First-principles data

HSE run on MgPb3Se2Te2 [R3m, no. 160], Sb atom occupying a Se lattice site (next to 3 Mg and 3 Pb), 1 in 8 (remark: doubtful) finished: net spin magnetisation per cell = 0.250 μB, maximum local spin moment = 0.076 μB
r²SCAN run on RbKAuP [Ama2], Si substituting for P, 1 in 8 finished: net spin magnetisation per cell = 1 μB, maximum local spin moment = 0.214 μB
r²SCAN run on LaBrI2, S substituting for Br in a sheet, 1 in 8 finished: net spin magnetisation per cell = 1 μB, maximum local spin moment = 0.668 μB
PBEsol+SOC run on 2H-CuAlO2 [P63/mmc], Fe substituting for Al, 1 in 8 finished: net spin magnetisation per cell = 4.969 μB, maximum local spin moment = 3.886 μB, maximum on-site orbital magnetic moment (absolute value) = 0.042 μB
r²SCAN+rVV10 run on ilmenite NiTiO3 [R-3], Si substituting for Ni, 1 in 8 (remark: not the ground state) finished: net spin magnetisation per cell = 12 μB, maximum local spin moment = 1.586 μB
r²SCAN run on Y2Sc2In3N7 [C2/m, no. 12], neutral Y vacancy defect, 42-atom cell (remark: doubtful: the moment doesn't fit the electron count, so bands are partly filled on this k-mesh) finished: net spin magnetisation per cell = 2.28 μB, maximum local spin moment = 0.378 μB
r²SCAN+rVV10 run on Mg3Pb3P2TeO14 [P321, no. 150], N atom occupying an O lattice site (site 3 of 3), 1 in 28 finished: net spin magnetisation per cell = 1 μB, maximum local spin moment = 0.541 μB
r²SCAN run on SrCuF4 [I4/mcm, no. 140], Li atom occupying a Cu lattice site, 1 in 4 (remark: doubtful) finished: net spin magnetisation per cell = 2 μB
r²SCAN run on CdHgTe2 [I-42d, no. 122], Au atom occupying a Cd lattice site, 1 in 8 (remark: doubtful) finished: net spin magnetisation per cell = 0.250 μB, maximum local spin moment = 0.038 μB
mBJ run on stishovite (SiO2) [P42/mnm], Na substituting for Si, 6.25% Na finished: net spin magnetisation per cell = 3 μB, maximum local spin moment = 0.518 μB
GGA-PBEsol run on CuZnP2O7 [C2, no. 5], neutral antisite Cu on the P sublattice, 33-atom cell finished: net spin magnetisation per cell = 3 μB, maximum local spin moment = 0.734 μB
r²SCAN run on La2Ni2O5 [C2/c, no. 15], Au atom occupying a Ni lattice site (6-fold site), 1 in 8 (remark: doubtful) finished: net spin magnetisation per cell = 5 μB